CoHf6Se2 (P31m), Te_Se center, 1 in every 6 substituted by vdW-DF3-opt1 → electronic DOS in a window of about ±0.4 eV centered on the Fermi energy 0.629 states/eV per atom